{"compound": "FeNiPd₇", "space_group": "Fmm2, #42", "method": "DFT-HSE06", "E_f [eV/atom]": -0.28}
{"compound": "KBr3", "space_group": "R-3m", "method": "DFT (LDA)", "E_f [eV/atom]": -1.17}
{"compound": "AlSiTe3", "space_group": "P-31m", "method": "r2SCAN+rVV10", "E_f [eV/atom]": -0.33}
{"compound": "NaSrP", "space_group": "F4̄3m, #216", "method": "TM", "E_f [eV/atom]": -0.79}
{"compound": "TiNbMoZn", "space_group": "P4mm, #99", "method": "DFT-HSE06", "E_f [eV/atom]": -0.14}
{"compound": "Na₂MgZrTe₄", "space_group": "P2/m, #10", "method": "WC", "remark": "doubtful: it includes the strain energy of another functional's geometry", "E_f [eV/atom]": -0.88}
{"compound": "Nb₃CuAu₂Zn₆", "space_group": "Cmmm, #65", "method": "optB88-vdW", "E_f [eV/atom]": -0.20}
{"compound": "TeAsI", "space_group": "P3m1", "method": "vdW-DF3-opt1", "E_f [eV/atom]": -0.29}
{"compound": "Al2In", "space_group": "Pmmn", "method": "AM05+SOC", "remark": "doubtful: it includes the strain energy of another functional's geometry", "E_f [eV/atom]": 0.13}
{"compound": "Ta₂AuZn", "space_group": "Cmm2, #35", "method": "DFT-PBEsol", "E_f [eV/atom]": -0.09}
{"compound": "Zn₇Al", "space_group": "Fm3̄m, #225", "method": "r2SCAN-L", "E_f [eV/atom]": 0.04}
{"compound": "Mg3Y3CuSi2", "space_group": "P-62m", "method": "OFR2", "remark": "doubtful: it includes the strain energy of another functional's geometry", "E_f [eV/atom]": -0.55}